PBEsol ΔSCF on r2SCAN geometries run on 4H-carborundum, Sc substituting for Si next to B substituting for Si (Sc_Si–B_Si), 4H polytype, charge 0, on the Si site with 4 C at 1.88 to 1.89 Å, atom: Sc with 5 C at 2.11 to 2.90 Å, part of the defect (remark: such values missed their lab check, which had only other elements) finished: Sc 2p XPS chemical shift vs. Sc on the Si site (q = -1) = 1.28 eV